First-principles data

Cd2MgZnS3Te [Pm] by PET-MAD-S 1.6 (machine-learned potential) -> B0 55 GPa
rhombohedral Ge1 Mg1 O6 Sn1 Zn1 [R3] by rigid-ion Morse (force field) -> B0 161 GPa
Y3ScIn2N6 [Pmmm] by DFT (PBEsol) -> B0 173 GPa
PdNiGeSi [Pmc21] by PET-OMat-S (machine-learned potential) -> B0 140 GPa